DFT results

Formula, Space group, Method, Result
Y6Bi17HfO36, P1, DFT (r2SCAN), mass per unit volume 7.79 g/cm^3; energy relative to the most stable decomposition products 99 meV per atom; atomization energy per atom 4.84 eV/atom
Ca3Cu2Sn2P4, P-3m1, r2SCAN+rVV10, shear modulus G 36 GPa; Young's modulus E 87 GPa